We ran r2SCAN on an O atom (bonded to 1 In and 2 Ga; 2.89 Å from the defect) at an O vacancy holding one H (charge -1; as H on metal; the missing O was bonded to 1 In, 1 Ga and 1 Zn; nearest metals Ga at 1.8 Å, Zn at 1.9 Å, In at 2.6 Å, Ga at 2.8 Å and Ga at 3.4 Å) in InGaZnO₄ in a low-density amorphous state at 5.53 g/cm³ (remark: such values missed their lab check; a learned potential made the glass; metals trap two of the electrons, and in HSE06 such forms are almost never as stable as charge +1) and found that its ¹⁷O QCC (C_Q) is 6.13 MHz and its η (EFG) is 0.14.
When an O atom (bonded to 1 In and 3 Zn; to 1 In, 1 Ga and 2 Zn without the defect; 2.88 Å from the defect) at an O vacancy holding one H (charge -1; as H on metal; the missing O was bonded to 1 In, 1 Ga and 1 Zn; nearest metals Zn at 1.9 Å, In at 2.2 Å, Ga at 2.4 Å, Ga at 3.0 Å and Ga at 3.4 Å) in a-In–Ga–Zn–O with cation ratio In:Ga:Zn = 2:1:1 is calculated with HSE06 on r2SCAN geometries (remark: such values missed their lab check; a learned potential made the glass; metals trap two of the electrons, and in HSE06 such forms are almost never as stable as charge +1; includes a lasting rearrangement of the glass), the ¹⁷O QCC (C_Q) is 4.31 MHz.
We ran HSE06 on r2SCAN geometries on an O atom (bonded to 4 In; 3.58 Å from the defect) at an O vacancy holding one H (charge +1; as H on metal; the missing O was bonded to 2 In and 2 Zn; nearest metals Zn at 2.0 Å, In at 2.1 Å, In at 2.4 Å, Zn at 2.6 Å and Zn at 3.1 Å) in a-In–Ga–Zn–O with cation ratio In:Ga:Zn = 3:1:1 (remark: such values missed their lab check; a learned potential made the glass) and found that its ¹⁷O QCC (C_Q) is 2.00 MHz.
We ran LAK on r2SCAN geometries on an O atom (bonded to 1 In and 2 Ga at 1.85 to 2.17 Å) in a-In–Ga–Zn–O with cation ratio In:Ga:Zn = 5:1:6 (quenched sample no. 2, free of defects) (remark: such values missed their lab check; a learned potential made the glass) and found that its ¹⁷O QCC (C_Q) is 3.31 MHz.
We ran LAK on r2SCAN geometries on an O atom (bonded to 2 In and 1 Ga; 3.39 Å from the defect) at an O vacancy (charge +2; the missing O was bonded to 2 Ga and 1 Zn; nearest metals Ga at 2.1 Å, Zn at 2.4 Å, Zn at 3.1 Å, Ga at 3.2 Å and Zn at 3.5 Å) in a-In–Ga–Zn–O with cation ratio In:Ga:Zn = 1:1:2 (remark: such values missed their lab check; a learned potential made the glass) and found that its ¹⁷O QCC (C_Q) is 4.85 MHz.